{"formula": "Cd2Na14O9", "sg": "P-3, No. 147", "case": "In(Cd)", "xc": "r2SCAN with HSE06 band edges", "ε(0/+1) − E_v [eV]": 2.79, "donor ionization energy (0/+1) [eV]": 0.09}